Simulation summary

r2SCAN+rVV10 predicts that the reaction Sr-O + NH3 → Sr-NH2 + H-O of one molecule with one Sr-O bond in SrTiO3 with an amorphous structure (at one 2.5 Å bond picked as typical, with the attacked Sr bonded to 8 O, and the leaving O to 1 Ti and 4 Sr at angles of 87°, 95°, 104° and 105° to the bond, in the product) (remark: a learned potential made the glass; other bonds change too; the attacked bond doesn't fully break) has a distance from the attacked Sr to the leaving O of 2.65 Å, a distance from the attacked Sr to the molecule's N of 2.89 Å, a distance from the molecule's N to the transferred H of 3.38 Å and a distance from the leaving O to the transferred H of 0.98 Å.